DFT results

## Al7MgLa2 (P-4m2, tetragonal)
r²SCAN results
hyperbolic bandwidth: 0.00 eV
average interband dielectric loss factor ε″ over the 800–2500 nm band: 38

## Au3PdBa2Ge4 (P-4m2, tetragonal)
r²SCAN results
hyperbolic bandwidth: 0.00 eV
average interband dielectric loss factor ε″ over the 800–2500 nm band: 29

## RuNi2Zr3 (P4/mmm, tetragonal)
r²SCAN results
hyperbolic bandwidth: 0.00 eV
average interband dielectric loss factor ε″ over the 800–2500 nm band: 38

## Ga2Hf2Y (P4/mbm, tetragonal)
r²SCAN results
hyperbolic bandwidth: 0.00 eV
average interband dielectric loss factor ε″ over the 800–2500 nm band: 32